Calculated properties

compound	symmetry	system	method	remark	result	observed
InAlPAs	R3m, no. 160	(11-20)-oriented surface, slab thickness = 8.2 Å	HSE06@PBE	-	electron affinity χ 3.7 eV	-
W2MoSi6	Fmmm	neutral Mo-on-Si antisite (next to 3 Mo, 5 Si and 2 W), 27-atom cell, from the pure elements	GGA-PBEsol	-	defect formation energy 3.9 eV	-
tetragonal AgGaS2	-	(110)-oriented surface, slab thickness = 10.2 Å	HSE06+D3(BJ)-ATM	-	computed minimum direct band gap 2.684 eV	bulk AgGaS2 (I-42d): band gap = 2.7 eV (300 K, thermal gap)
Hf4Al2CN	P-3m1, no. 164	neutral Hf vacancy (next to 3 C), supercell size: 32 atoms	GGA-PBEsol	-	D(E) averaged from about 0.4 eV below to about 0.4 eV above EF 0.463 states/eV per atom	-
rhombohedral Al4C3	R-3m	neutral Al vacancy (site 1 of 2), 28-atom cell	GGA-PBEsol	-	mean radial displacement of the defect's first coordination shell (positive outward) 0.119 Å; maximum host-atom displacement 0.133 Å	-
ZrO2	Pca21	(100) surface, 5.3 Å film	GGA-PBE	doubtful: the cells may differ in a second way, such as a distortion that only some of them made, so their differences needn't come from the stated change	electron affinity χ 3.5 eV	ZrO2 (phase not stated): electron affinity = 2.5 eV
CdAlGaTe4	I-4, no. 82	-	GGA-PBEsol	-	ρ_calc 5.420 g/cc; ⟨dNN⟩ 2.658 Å; unit-cell parameter a 6.100 Å; cell parameter along the c axis 11.85 Å; average nearest-neighbor distance around Al (CN = 4) 2.631 Å; average nearest-neighbor distance around Ga (CN = 4) 2.645 Å	-
MoSeTe	Pm, no. 6	two-dimensional (2D) nanosheet, 2-layer	LDA	doubtful	WF 5.0 eV	-